| Formula | Case | Method | Remark | Result |
|---|---|---|---|---|
| amorphous SiO2 with 4.1 OH per nm² | reaction O-H* + MoCl5 → O-MoCl4* + HCl at a full inhibitor layer of phenol (bound by phenol + OH* → C6H5O* + H2O; 4.1 per nm²), less one molecule per cell,, 1.45 nm² cell, gas at 10 Pa | transition-state theory on rev-vdW-DF2//r2SCAN+rVV10 | not checked against measurements; one patch of a glass that a learned potential made; the slab has a lower form; with estimated vibrations | log10 of the rate constant of the reaction from the adsorbed state in s⁻¹ (400 °C) -5.1 |
| bare ruthenium(0001) | reaction [C4H9S]* + HfCpCl3 → Cl* + [C4H9S]Hf(C5H5)Cl2 (HfCpCl3 = trichloro(cyclopentadienyl)hafnium) at a full inhibitor layer of butanethiol (bound by BuSH → C4H9S* + ½ H2; 5.7 per nm²), less one molecule per cell,, in-plane cell area 1.57 nm², pressure of the gas 10 Pa | transition-state theory on r2SCAN+rVV10 | not checked against measurements; from a constrained structure, not a true saddle; with estimated vibrations | log10 of the rate constant of the reaction from the adsorbed state in s⁻¹ (250 °C) -2.5 |
| bare copper(111) | reaction Ta(NtBu)(NMe2)3 → Ta(NtBu)(NMe2)2* + NMe2* (Ta(NtBu)(NMe2)3 = (tert-butylimido)tris(dimethylamido)tantalum) at a full inhibitor layer of aniline (bound by aniline → C6H6N* + ½ H2; 5.4 per nm²), less one molecule per cell,, in-plane cell area 1.48 nm², pressure of the gas 10 Pa | transition-state theory on optB88-vdW//r2SCAN+rVV10 | not checked against measurements; a surface atom is drawn up, over an unknown barrier; from a constrained structure, not a true saddle; the inhibitors move aside, over an unknown barrier; with estimated vibrations | log10 of the rate constant of the reaction from the adsorbed state in s⁻¹ (250 °C) -17.2 |
| a-HfO$_2$ slab with 6.7 surface OH per nm² | reaction O-H* + HfCl4 → O-HfCl3* + HCl at a full inhibitor layer of butanoic acid (bound by nPrCOOH + OH* → C4H7O2* + H2O; 5.0 per nm²), in-plane cell area 1.19 nm², pressure of the gas 10 Pa | transition-state theory on HSE06-D3(BJ)//r2SCAN+rVV10 | not checked against measurements; a lower path may exist; from a constrained structure, not a true saddle; one patch of a glass that a learned potential made; with estimated vibrations | log10 of the rate constant of the reaction from the adsorbed state in s⁻¹ (250 °C) -19.3 |